First-principles data

OsRb₂Cl₆ (#139) | r2SCAN+rVV10 | electron density of states mass 12 m_e | effective density of conduction states at 300 K 1.1e+21 per cm³ | distance to the next conduction band of its spin 0.00 eV | hole mass 2.5 m_e | hole density of states mass 3.7 m_e | effective density of valence states at 300 K 1.8e+20 per cm³
Ga₂TlCsCl₈ (#148) | r2SCAN+rVV10 | electron density of states mass 0.60 m_e | effective density of conduction states at 300 K 1.2e+19 per cm³ | distance to the next conduction band 0.68 eV | hole mass 4.4 m_e | hole density of states mass 11 m_e | effective density of valence states at 300 K 9.2e+20 per cm³
Cd₂TlK₂F₇ (#139) | r2SCAN | electron density of states mass 0.67 m_e | effective density of conduction states at 300 K 1.4e+19 per cm³ | distance to the next conduction band 0.75 eV | hole mass 2.2 m_e | hole density of states mass 10 m_e | effective density of valence states at 300 K 7.9e+20 per cm³
Cu2InBS4 (I-4) | r2SCAN | electron density of states mass 0.24 m_e | effective density of conduction states at 300 K 2.9e+18 per cm³ | distance to the next conduction band 0.78 eV | hole mass 1.4 m_e | hole density of states mass 7.7 m_e | effective density of valence states at 300 K 5.4e+20 per cm³
NaAsTeO₅ (#2) | r2SCAN | electron density of states mass 1.3 m_e | effective density of conduction states at 300 K 3.7e+19 per cm³ | distance to the next conduction band 0.43 eV | hole mass 2.0 m_e | hole density of states mass 4.6 m_e | effective density of valence states at 300 K 2.5e+20 per cm³
RbTlGeOS2 (C2/m) | r2SCAN+rVV10 | electron density of states mass 2.0 m_e | effective density of conduction states at 300 K 7.1e+19 per cm³ | distance to the next conduction band 0.48 eV | hole mass 0.92 m_e | hole density of states mass 2.9 m_e | effective density of valence states at 300 K 1.2e+20 per cm³
Sc₄Au₃LaO₁₂ (#204) | r2SCAN | electron density of states mass 3.0 m_e | effective density of conduction states at 300 K 1.3e+20 per cm³ | distance to the next conduction band 0.00 eV | hole mass 1.9 m_e | hole density of states mass 8.4 m_e | effective density of valence states at 300 K 6.2e+20 per cm³
TiAcRbS₄ (#11) | r2SCAN+rVV10 | electron density of states mass 3.9 m_e | effective density of conduction states at 300 K 1.9e+20 per cm³ | distance to the next conduction band 0.13 eV | hole mass 1.4 m_e | hole density of states mass 3.0 m_e | effective density of valence states at 300 K 1.3e+20 per cm³